According to r2SCAN+SOC, RbGaP (C2/m) has a volume of 25.6 Å³ per atom.